First-principles data

r²SCAN predicts that the (100) surface of Be4B [P4/nmm] (10.0 Å film) has an average nearest-neighbor distance of 1.953 Å, a film thickness (nucleus to nucleus) of 8.725 Å and a minimum atomic pair distance r_min of 1.887 Å.
r²SCAN predicts that the (110) surface of WIr2In [P4/mmm] (4.0 Å film) has an average nearest-neighbor distance of 2.613 Å, a film thickness (nucleus to nucleus) of 2.539 Å and a minimum atomic pair distance r_min of 2.519 Å.
PBEsol predicts that the (100) tetragonal Al4Cr surface [I4/m, No. 87] (9.7 Å film) has an average nearest-neighbor distance of 2.625 Å, a film thickness (nucleus to nucleus) of 9.324 Å and a minimum atomic pair distance r_min of 2.577 Å.
r²SCAN predicts that the (110) tetragonal ordered Hf1.5Zr0.5Pd surface [P4mm, No. 99] (9.3 Å film) has an average nearest-neighbor distance of 2.742 Å, a film thickness (nucleus to nucleus) of 6.875 Å and a minimum atomic pair distance r_min of 2.646 Å.
r²SCAN predicts that the (100) tetragonal W2Ti2CN surface [I-4m2, No. 119] (6.3 Å film) has an average nearest-neighbor distance of 2.053 Å, a film thickness (nucleus to nucleus) of 4.663 Å and a minimum atomic pair distance r_min of 1.939 Å.
r²SCAN predicts that the (100) tetragonal NbTi2CN2 surface [I4mm, No. 107] (7.6 Å film) has an average nearest-neighbor distance of 2.056 Å, a film thickness (nucleus to nucleus) of 6.185 Å and a minimum atomic pair distance r_min of 1.990 Å.
r²SCAN predicts that the (100) monoclinic GaZnMg surface [C2/m, No. 12] (11.3 Å film) has an average nearest-neighbor distance of 2.633 Å, a film thickness (nucleus to nucleus) of 9.934 Å and a minimum atomic pair distance r_min of 2.506 Å.
r²SCAN predicts that the (110) cubic AlRhRuTi surface [F-43m, No. 216] (4.3 Å film) has an average nearest-neighbor distance of 2.474 Å, a film thickness (nucleus to nucleus) of 2.226 Å and a minimum atomic pair distance r_min of 2.419 Å.
HSE06+D3 predicts that an isolated sheet of triclinic PdSe6I2 [P-1, No. 2] (1 layer) has an average nearest-neighbor distance of 2.408 Å, a distance between the outermost atomic planes of 4.223 Å, a cell parameter a of 4.734 Å and a unit cell dimension b of 8.572 Å.
PBEsol gives the (11-20) surface of wurtzite MnTe [P63mc] (8.9 Å film) (remark: not the ground state) an average nearest-neighbor distance of 2.670 Å, a film thickness (nucleus to nucleus) of 7.038 Å and a minimum atomic pair distance r_min of 2.651 Å.
r²SCAN predicts that the (001) orthorhombic NiNbSi surface [Pnma, No. 62] (3.5 Å film) has an average nearest-neighbor distance of 2.351 Å, a film thickness (nucleus to nucleus) of 2.182 Å and a minimum atomic pair distance r_min of 2.213 Å.
r²SCAN predicts that hexagonal copper germanide [P6_3/mmc, No. 194] (remark: doubtful) has an average nearest-neighbor distance of 2.572 Å and a cell parameter a of 5.234 Å. Experimentally, it has a = 4.169, c = 7.499 Å (D0_18, phase stable above 636 C).